Calculated properties

Crystal; Space group; System; Method; Remark; Result
pyrite-type lithium superoxide; -; -; r2SCAN+D4; -; DOS near E_F (about ±0.4 eV) 1.210 states/eV per atom
intermetallic Cu4Ru2NiAl9; P4mm; -; GGA-PBEsol; -; DOS near E_F (about ±0.4 eV) 0.287 states/eV per atom
copper silver oxide (Cu3AgO4); Fmmm; -; HSE; doubtful: the average over energy may be far from the value at the Fermi level itself, and can even change the other way; DOS near E_F (about ±0.4 eV) 0.327 states/eV per atom
manganese iron germanide (MnFe6Ge6); Immm; -; GGA-PBEsol; -; "DOS near E_F (about ±0.4 eV) 0.858 states/eV per atom; spin polarisation of the electronic states near the Fermi level -51.07 %; maximum local spin moment 3.471 μB"
PdSiTe; Pca21; biaxially strained by +2% in the (100) plane; r²SCAN; doubtful: the average over energy may be far from the value at the Fermi level itself, and can even change the other way; DOS near E_F (about ±0.4 eV) 0.194 states/eV per atom
intermetallic Ti2Mo8AlNi; P-1; -; GGA-PBEsol; -; DOS near E_F (about ±0.4 eV) 0.969 states/eV per atom
Hg5Se4SnTe2; Pm; at the lattice parameters of Pb5SnSe4Te2; r²SCAN; -; DOS near E_F (about ±0.4 eV) 0.422 states/eV per atom
Si5C; P2/m; -2.25% biaxial strain in the (001) plane, other dimensions held; GGA-PBEsol; -; DOS near E_F (about ±0.4 eV) 0.151 states/eV per atom
ZrTa5B6; C2/m; +1% biaxial strain in the (001) plane; r²SCAN; -; "DOS near E_F (about ±0.4 eV) 0.191 states/eV per atom; E(ε) − E(0) 3.813 meV/atom; mean in-plane stress (negative in compression) 4.858 GPa"
μ-Ni6Ta7; -; -; HSE12s; -; DOS near E_F (about ±0.4 eV) 0.651 states/eV per atom
filled skutterudite As12LaOs4; -; external pressure of 9 GPa; SCAN; -; DOS near E_F (about ±0.4 eV) 0.488 states/eV per atom
calcium hafnium nitride (CaHfN2); Imma; P-1 atomic arrangement; LDA; -; DOS near E_F (about ±0.4 eV) 0.120 states/eV per atom
calcium tin niobium oxide (Ca3SnNb2O9); P-3m1; -; AM05; -; DOS near E_F (about ±0.4 eV) 0.261 states/eV per atom
intermetallic TaCoNiGa; P42/mmc; -; HSE12s; -; "DOS near E_F (about ±0.4 eV) 0.190 states/eV per atom; spin polarisation of the electronic states near the Fermi level 30.43 %; maximum local spin moment 1.744 μB"
La4S7Sb; P-4m2; at the lattice parameters of La4AsS7; GAM; -; DOS near E_F (about ±0.4 eV) 0.242 states/eV per atom
Sc2V3Fe; P63/mmc; on the lattice of Sc2Mn3Fe; HSE; -; DOS near E_F (about ±0.4 eV) 1.245 states/eV per atom
intermetallic MnAuZn6; P4/mmm; spins antiparallel between neighbouring (001) planes; GGA-PBEsol; -; "DOS near E_F (about ±0.4 eV) 0.369 states/eV per atom; maximum local spin moment 2.907 μB; total energy relative to the ferromagnetically initialized calculation 0.64 meV per Mn atom"
vanadium titanium rhenium sulfide (V2TiReS8); Pmm2; ordering with Pmm2 symmetry, 57% of pairs unlike; LDA; -; "DOS near E_F (about ±0.4 eV) 0.347 states/eV per atom; spin polarisation of the electronic states near the Fermi level 11.04 %; maximum local spin moment 0.696 μB"
magnesium iridium oxide (Mg3IrO6); R-3; -; AM05; -; DOS near E_F (about ±0.4 eV) 0.619 states/eV per atom
ordered Hf0.5Zr0.5Ga; C2; biaxially strained by -3% in the (100) plane; GGA-PBEsol; -; "DOS near E_F (about ±0.4 eV) 0.600 states/eV per atom; E(ε) − E(0) 30.48 meV/atom; mean in-plane stress (negative in compression) -8.751 GPa"
GeLa3S2; C2/m; C2/m atomic arrangement; r²SCAN; -; "DOS near E_F (about ±0.4 eV) 0.334 states/eV per atom; energy relative to the Immm ordering 9.007 meV/atom"
MoNbPt2Si6W; P1; ordering with P1 symmetry, 0% of pairs unlike; r2SCAN+SOC; doubtful: the average over energy may be far from the value at the Fermi level itself, and can even change the other way; DOS near E_F (about ±0.4 eV) 0.442 states/eV per atom
Ge3La4Se3Y2; P-1; -; HSE; -; DOS near E_F (about ±0.4 eV) 0.216 states/eV per atom
intermetallic WCu3; Pmmn; at the lattice parameters of WNi3; TM; -; DOS near E_F (about ±0.4 eV) 0.741 states/eV per atom